Simulation summary

With PBEsol, we obtain for the (11-20) face of Cd₂SSe (P3m1) (6.3 Å slab) a CBM depth below vacuum of 4.08 eV.
With PBE, we obtain for a two-dimensional structure of Hf₄P₂Se₃SCl₂ (remark: doubtful) a CBM depth below vacuum of 5.00 eV.
With r2SCAN+D3(BJ), we obtain for the (0 1 0) face of SnGeSiN₄ (P2₁/m) (7.9 Å slab) a CBM depth below vacuum of 5.39 eV.
Calculations on the (1 0 0) face of MgNb₂O₆ (P-42₁m) (9.5 Å slab) with PBEsol yield a CBM depth below vacuum of 4.55 eV.